Calculated properties

A neutral Cu-on-Al antisite defect (Cu_Al) in Mo5CuAl2 (P-4m2) (32-atom cell) was studied in r2SCAN meta-GGA, where its N(E) within ~0.4 eV of EF equals 0.602 states/eV per atom.
MnW3Fe2B4 (Amm2) was studied in DFT (PBEsol), where its N(E) within ~0.4 eV of EF equals 0.613 states/eV per atom, its spin polarization P close to the Fermi level equals -21.41 %, its maximum site-projected spin moment equals 1.853 μB and its formation energy referenced to the P4/mbm phases of Mn2FeB2 and W2FeB2 equals 6.713 meV atom⁻¹.
Within HSE06 hybrid DFT, a neutral Co-on-Al antisite defect (Co_Al) (next to 8 Al, 2 Co and 2 Ni) in Co5Ni2Al5 (C2) (36-atom cell) (remark: doubtful: the cells may be in different spin or electronic states, so their differences needn't come from the stated change) is found to have a N(E) within ~0.4 eV of EF of 0.239 states/eV per atom, a spin polarization P close to the Fermi level of -23.98 %, a cell spin magnetic moment of 29.43 μB and a maximum site-projected spin moment of 2.076 μB.
A neutral Pd-on-Pt antisite defect (Pd_Pt) (next to 4 Pd and 8 Pt) in Pt6PdNi (P4/mmm) (32-atom cell) was studied in BEEF-vdW, where its N(E) within ~0.4 eV of EF equals 1.445 states/eV per atom, its spin polarization P close to the Fermi level equals -20.26 %, its cell spin magnetic moment equals 7.223 μB and its maximum site-projected spin moment equals 0.789 μB.
Within optB88-vdW, Fe3Co2Ni3 (P3m1) is found to have a N(E) within ~0.4 eV of EF of 1.288 states/eV per atom, a spin polarization P close to the Fermi level of -24.47 % and a maximum site-projected spin moment of 2.343 μB.
Within DFT (PBEsol), Re substituting for Mo (next to 2 Mo and 6 Ta) in TaMo2 (P-3m1) (1 in 24) is found to have a N(E) within ~0.4 eV of EF of 0.542 states/eV per atom.
Sc substituting for Hf in Hf2MnPd9 (P4/mmm) (1 in 4) was studied in HSE06 hybrid DFT, where its N(E) within ~0.4 eV of EF equals 0.342 states/eV per atom, its spin polarization P close to the Fermi level equals -5.33 %, its cell spin magnetic moment equals 9.409 μB and its maximum site-projected spin moment equals 4.532 μB.
Within HSE06 hybrid DFT, substitutional Li on the Au site (Li_Au) (next to 9 Au and 3 Cu) in Au5Cu (P-62m) (1 in 30) (remark: doubtful: the average over energy may be far from the value at the Fermi level itself, and can even change the other way) is found to have a N(E) within ~0.4 eV of EF of 0.271 states/eV per atom.
Substitutional Mn on the Fe site (Mn_Fe) in a sheet of FeNiTe (1 in 8) was studied in DFT (PBEsol), where its N(E) within ~0.4 eV of EF equals 0.714 states/eV per atom, its spin polarization P close to the Fermi level equals -16.38 % and its maximum site-projected spin moment equals 2.579 μB.
Within r2SCAN meta-GGA, CaMgLa2 (P4mm) is found to have a N(E) within ~0.4 eV of EF of 1.160 states/eV per atom.
Within HSE06+D3(BJ), substitutional Sb on the W site (Sb_W) (site 1 of 3) in W3VS7Te (P3m1) (1 in 12) is found to have a N(E) within ~0.4 eV of EF of 0.107 states/eV per atom, a spin polarization P close to the Fermi level of -8.00 %, a cell spin magnetic moment of 4.89 μB and a maximum site-projected spin moment of 1.239 μB.
Within HSE06 hybrid DFT, a neutral N interstitial (N_i) in HfZr5C5 (P-1) (33-atom cell) is found to have a N(E) within ~0.4 eV of EF of 0.193 states/eV per atom.
Within r2SCAN meta-GGA, Ti2PS2 (R-3m) is found to have a N(E) within ~0.4 eV of EF of 0.431 states/eV per atom.
Within rVV10, W3ReS2Se6 (Pm) is found to have a N(E) within ~0.4 eV of EF of 0.214 states/eV per atom.
A neutral Nb-on-Hf antisite defect (Nb_Hf) (site 2 of 3) in Hf3Ta4NbC8 (Cm) (48-atom cell) was studied in DFT (PBEsol), where its N(E) within ~0.4 eV of EF equals 0.284 states/eV per atom.
Within rVV10, substitutional In on the vanadium site (In_V) in HfVS4 (P-3m1) (1 in 6) is found to have a N(E) within ~0.4 eV of EF of 0.377 states/eV per atom, a spin polarization P close to the Fermi level of 76.73 %, a cell spin magnetic moment of 4.075 μB and a maximum site-projected spin moment of 1.217 μB.
Within HSE12s, substitutional Au on the Pt site (Au_Pt) (next to 8 Ag and 4 Pt) in Pt5Ag6 (Cm) (1 in 15) is found to have a N(E) within ~0.4 eV of EF of 0.339 states/eV per atom.
D03 Fe3Al was studied in r²SCAN+SOC, where its N(E) within ~0.4 eV of EF equals 0.771 states/eV per atom, its maximum site-projected spin moment equals 2.597 μB and its maximum absolute site-resolved orbital moment m_orb equals 0.076 μB. Experiment gives it an ordered moment of 2.14 μB (D03, for Fe, the other Fe site, not Fe1).
A neutral As vacancy defect (Vac_As) in Sc8SiAs3Te4 (R-3m) (32-atom cell) was studied in v2-sregTM, where its N(E) within ~0.4 eV of EF equals 0.463 states/eV per atom.
Within DFT (PBEsol), substitutional Hf on the Mo site (Hf_Mo) (8-fold site) in Mo6Cr7 (R-3m) (1 in 24) is found to have a N(E) within ~0.4 eV of EF of 1.114 states/eV per atom.
Within r²SCAN+SOC, a neutral Sb-on-Sn antisite defect (Sb_Sn) in BaAu2SnSb (I-4m2) (25-atom cell) is found to have a N(E) within ~0.4 eV of EF of 0.382 states/eV per atom.
A neutral vanadium vacancy defect (Va_V) (site 1 of 3) in TiV3In2C2 (P3m1) (32-atom cell) was studied in r2SCAN meta-GGA, where its N(E) within ~0.4 eV of EF equals 0.574 states/eV per atom.
Within HISS, Ba2IrO4 (I4/mmm) is found to have a N(E) within ~0.4 eV of EF of 0.363 states/eV per atom.
A neutral Co vacancy in MgCoNi2N (P4/mmm) (30-atom cell) was studied in DFT (PBEsol), where its N(E) within ~0.4 eV of EF equals 0.692 states/eV per atom, its spin polarization P close to the Fermi level equals -5.94 %, its cell spin magnetic moment equals 5.526 μB and its maximum site-projected spin moment equals 1.050 μB.